Simulation summary

* a regular In-O bond near the interface of amorphous Al2O3 on amorphous In3GaZn2O8, 1.7 Å into the amorphous In3GaZn2O8 from interface 1, total charge 0, reaction: In-O + H2 → In-H + H-O: RPBE (remark: one path at one site in one model; may include a change elsewhere in the stack; the end is hardly a minimum; not checked against measurements) final-state energy relative to the isolated neutral site and gas-phase H2 1.82 eV